Within PBE, Ga$_{2}$AlNSb$_{2}$ [Imm2] is found to have a mean atomic volume of 22.2 Å³/atom.